Formula & Space group & Functional & Remark & ΔE$_f$ [eV atom⁻¹] & measured \\
\hline
GeSb$_2$Te$_4$ & I$\bar{4}$m2 & WC & doubtful: it includes the strain energy of another functional's geometry & 0.02 & GeSb2Te4 (phase not stated): formation enthalpy = -92 kJ/mol \\
PbZn5S6 & P3m1 & PBEsol & - & -0.71 & - \\